Compound; Space group; Theory; ρλ along the worst axis [×10⁻¹⁶ Ω m²]
ErRh3Si2; P6/mmm, no. 191; r²SCAN; 39.5